DFT results

Crystal & Case & Functional & Remark & Result \\
\hline
a-Al2O3 (7.2 OH/nm²) & reaction W(CO)6 → W(CO)5* + CO at a full inhibitor layer of aniline (bound by aniline + OH* → C6H6N* + H2O; 4.5 per nm²), less one molecule per cell,, surface cell area 1.11 nm², p = 10 Pa & transition-state theory on r2SCAN+rVV10 & not checked against measurements; from a constrained structure, not a true saddle; one patch of a glass that a learned potential made; the slab has a lower form; with estimated vibrations & log10 of the net rate per site in s⁻¹ at 150 °C, ignoring competing reactions -28.2; log10 of the net rate per site in s⁻¹ at 250 °C, ignoring competing reactions -22.9; log10 of the net rate per site in s⁻¹ at 350 °C, ignoring competing reactions -19.3 \\
amorphous HfO2 with 6.7 OH per nm² & reaction O-H* + Hf(NMe2)4 → O-Hf(NMe2)3* + HNMe2 (Hf(NMe2)4 = tetrakis(dimethylamido)hafnium) at a full inhibitor layer of hexamethyldisilazane (bound by SiMe3(NHSiMe3) + H* → SiC3H9* + SiC3H11N; 2.5 per nm²), 1.19 nm² cell, gas at 10 Pa & transition-state theory on ωB97M-V//r2SCAN+rVV10 & not checked against measurements; a surface atom is drawn up, over an unknown barrier; one patch of a glass that a learned potential made; the top may be a constrained point on the way into the layer; with estimated vibrations & log10 of the net rate per site in s⁻¹ at 150 °C, ignoring competing reactions -13.3; log10 of the net rate per site in s⁻¹ at 250 °C, ignoring competing reactions -11.8; log10 of the net rate per site in s⁻¹ at 350 °C, ignoring competing reactions -10.8 \\
a-SiO2 (4.1 OH/nm²) & reaction O-H* + HfCp(NMe2)3 → O-Hf(C5H5)(NMe2)2* + HNMe2 (HfCp(NMe2)3 = (cyclopentadienyl)tris(dimethylamido)hafnium) at a full inhibitor layer of butyl(dimethylamino)dimethylsilane (bound by SiMe2(nBu)(NMe2) + H* → SiC6H15* + C2H7N; 2.1 per nm²), less one molecule per cell,, surface cell area 1.45 nm², p = 10 Pa & transition-state theory on optB88-vdW//r2SCAN+rVV10 & not checked against measurements; an unconfirmed saddle; one patch of a glass that a learned potential made; the slab has a lower form; with estimated vibrations & log10 of the net rate per site in s⁻¹ at 150 °C, ignoring competing reactions 4.1; log10 of the net rate per site in s⁻¹ at 250 °C, ignoring competing reactions 4.1; log10 of the net rate per site in s⁻¹ at 350 °C, ignoring competing reactions 4.0 \\
a-TiO2 (4.1 OH/nm²) & reaction O-[C5H13O2Si]* + Hf(NMe2)4 → O-Hf(NMe2)3* + [C5H13O2Si]NMe2* (Hf(NMe2)4 = tetrakis(dimethylamido)hafnium) at a full inhibitor layer of trimethoxy(propyl)silane (bound by Si(nPr)(OMe)3 + H* → SiC5H13O2* + CH4O; 2.0 per nm²), less one molecule per cell,, surface cell area 1.46 nm², p = 10 Pa & transition-state theory on optB88-vdW//r2SCAN+rVV10 & not checked against measurements; an unconfirmed saddle; one patch of a glass that a learned potential made; other bonds change too; the product can fall back, so it assumes a further step that takes 1 s; with estimated vibrations & log10 of the net rate per site in s⁻¹ at 150 °C, ignoring competing reactions -9.5; log10 of the net rate per site in s⁻¹ at 250 °C, ignoring competing reactions -11.0; log10 of the net rate per site in s⁻¹ at 350 °C, ignoring competing reactions -12.3 \\
bare tungsten(110) & reaction Mo(NtBu)2(NMe2)2 → Mo(NtBu)(NMe2)2* + NtBu* (Mo(NtBu)2(NMe2)2 = bis(tert-butylimido)bis(dimethylamido)molybdenum) at a full inhibitor layer of acetylacetone (enol) (bound by Hacac → C5H7O2* + ½ H2; 2.7 per nm²), less one molecule per cell,, surface cell area 1.48 nm², p = 10 Pa & transition-state theory on r2SCAN+rVV10 & not checked against measurements; the inhibitors move aside, over an unknown barrier; the product can fall back, so it assumes a further step that takes 1 s; with estimated vibrations & log10 of the net rate per site in s⁻¹ at 150 °C, ignoring competing reactions -15.8; log10 of the net rate per site in s⁻¹ at 250 °C, ignoring competing reactions -16.5; log10 of the net rate per site in s⁻¹ at 350 °C, ignoring competing reactions -17.0 \\
bare ruthenium(0001) & reaction Ru(tmm)(CO)3 → Ru(tmm)(CO)2* + CO* (Ru(tmm)(CO)3 = tricarbonyl(trimethylenemethane)ruthenium) at a full inhibitor layer of ethanol (bound by EtOH → C2H5O* + ½ H2; 5.7 per nm²), surface cell area 1.57 nm², p = 10 Pa & transition-state theory on r2SCAN+rVV10 & not checked against measurements; from a constrained structure, not a true saddle; the inhibitors move aside, over an unknown barrier; the top may be a constrained point on the way into the layer; with estimated vibrations & log10 of the net rate per site in s⁻¹ at 150 °C, ignoring competing reactions -20.2; log10 of the net rate per site in s⁻¹ at 250 °C, ignoring competing reactions -16.5; log10 of the net rate per site in s⁻¹ at 350 °C, ignoring competing reactions -14.0 \\
bare Cu(111) & reaction Hf(OiPr)4 → C12H27HfO4* + H* (by C-H scission; Hf(OiPr)4 = tetraisopropoxohafnium) at a full inhibitor layer of aniline (bound by aniline → C6H6N* + ½ H2; 5.4 per nm²), 1.48 nm² cell, gas at 10 Pa & transition-state theory on optB88-vdW//r2SCAN+rVV10 & not checked against measurements; a higher saddle may lie on the way; a surface atom is drawn up, over an unknown barrier; an unconfirmed saddle; assumes that the H is carried off; the inhibitors move aside, over an unknown barrier; with estimated vibrations & log10 of the net rate per site in s⁻¹ at 150 °C, ignoring competing reactions -19.3; log10 of the net rate per site in s⁻¹ at 250 °C, ignoring competing reactions -16.5; log10 of the net rate per site in s⁻¹ at 350 °C, ignoring competing reactions -14.5 \\
clean (100) surface of TiN & reaction [C4H3S]* + Ru(EtCp)2 → EtCp* + [C4H3S]Ru(EtCp)* (Ru(EtCp)2 = bis(ethylcyclopentadienyl)ruthenium) at a full inhibitor layer of thiophene (bound by thiophene → C4H3S* + ½ H2; 3.9 per nm²), less one molecule per cell,, surface cell area 1.78 nm², p = 10 Pa & transition-state theory on rev-vdW-DF2//r2SCAN+rVV10 & not checked against measurements; from a constrained structure, not a true saddle; the final products' energy is unknown; with estimated vibrations & log10 of the net rate per site in s⁻¹ at 150 °C, ignoring competing reactions -34.1; log10 of the net rate per site in s⁻¹ at 250 °C, ignoring competing reactions -27.8; log10 of the net rate per site in s⁻¹ at 350 °C, ignoring competing reactions -23.4 \\
amorphous Ta2O5 with 4.7 OH per nm² & reaction O-H* + Hf(NEtMe)4 → O-Hf(NEtMe)3* + HNEtMe (Hf(NEtMe)4 = tetrakis(ethylmethylamido)hafnium), 1.27 nm² cell, gas at 10 Pa & transition-state theory on r2SCAN+rVV10 & this method missed its lab check on sticking probabilities; an upper limit; crowded by its periodic images; no saddle was found; one patch of a glass that a learned potential made; the slab has a lower form & log10 of the net rate per site in s⁻¹ at 150 °C, ignoring competing reactions 4.1; log10 of the net rate per site in s⁻¹ at 250 °C, ignoring competing reactions 4.1; log10 of the net rate per site in s⁻¹ at 350 °C, ignoring competing reactions 4.0; log10 of the net rate per site in s⁻¹ at 450 °C, ignoring competing reactions 4.0 \\
amorphous Si3N4 with 4.3 NH2 and 4.3 NH per nm² & reaction [C5H7O2]* + Hf(MeCp)2Me(OMe) → Me* + [C5H7O2]Hf(MeCp)2(OMe) (Hf(MeCp)2Me(OMe) = methoxo(methyl)bis(methylcyclopentadienyl)hafnium) at a full inhibitor layer of acetylacetone (enol) (bound by Hacac + NH2* → C5H7O2* + NH3; 3.4 per nm²), 1.16 nm² cell, gas at 10 Pa & transition-state theory on rev-vdW-DF2//r2SCAN+rVV10 & not checked against measurements; from a constrained structure, not a true saddle; its edge-sharing tetrahedra may be unusually reactive; one patch of a glass that a learned potential made; the final products' energy is unknown; the slab has a lower form; with estimated vibrations & log10 of the net rate per site in s⁻¹ at 150 °C, ignoring competing reactions -68.0; log10 of the net rate per site in s⁻¹ at 250 °C, ignoring competing reactions -56.0; log10 of the net rate per site in s⁻¹ at 350 °C, ignoring competing reactions -47.8 \\
bare molybdenum(110) & reaction Mo(cht)(CO)3 → Mo(cht)(CO)3* (between the inhibitors; Mo(cht)(CO)3 = tricarbonyl(cycloheptatriene)molybdenum) at a full inhibitor layer of (dimethylamino)trimethylsilane (bound by SiMe3(NMe2) → SiC5H14N* + ½ H2; 2.0 per nm²), surface cell area 1.54 nm², p = 10 Pa & transition-state theory on rev-vdW-DF2//r2SCAN+rVV10 & not checked against measurements; from a constrained structure, not a true saddle; the inhibitors move aside, over an unknown barrier; the top may be a constrained point on the way into the layer; with estimated vibrations & log10 of the net rate per site in s⁻¹ at 150 °C, ignoring competing reactions -4.3; log10 of the net rate per site in s⁻¹ at 250 °C, ignoring competing reactions -4.3; log10 of the net rate per site in s⁻¹ at 350 °C, ignoring competing reactions -4.2 \\
clean C54-TiSi2(001) & reaction MoCl5 → MoCl4* + Cl* at a full inhibitor layer of butanethiol (bound by BuSH → C4H9S* + H*; 5.1 per nm²), less one molecule per cell,, surface cell area 1.57 nm², p = 10 Pa & transition-state theory on optB88-vdW//r2SCAN+rVV10 & not checked against measurements; no saddle was found; the product can fall back, so it assumes a further step that takes 1 s; the products lie above the transition state; the slab has a lower form; with estimated vibrations & log10 of the net rate per site in s⁻¹ at 250 °C, ignoring competing reactions -9.4; log10 of the net rate per site in s⁻¹ at 400 °C, ignoring competing reactions -7.7; log10 of the net rate per site in s⁻¹ at 550 °C, ignoring competing reactions -8.6 \\
Cu2O(100) with 5.6 bridging OH per nm² (a model of copper's native oxide) & reaction O-H* + Mo(NtBu)2(NMe2)2 → O-Mo(NtBu)(NHtBu)(NMe2)2* (Mo(NtBu)2(NMe2)2 = bis(tert-butylimido)bis(dimethylamido)molybdenum), 1.43 nm² cell, gas at 10 Pa & transition-state theory on HSE06-D3(BJ)//r2SCAN+rVV10 & r2SCAN+rVV10 missed its lab check on sticking probabilities; a higher saddle may lie on the way; an unconfirmed saddle; from a constrained structure, not a true saddle; the product can fall back, so it assumes a further step that takes 1 s; with estimated vibrations & log10 of the net rate per site in s⁻¹ at 150 °C, ignoring competing reactions -1.2; log10 of the net rate per site in s⁻¹ at 250 °C, ignoring competing reactions -4.6; log10 of the net rate per site in s⁻¹ at 350 °C, ignoring competing reactions -6.9; log10 of the net rate per site in s⁻¹ at 450 °C, ignoring competing reactions -8.6 \\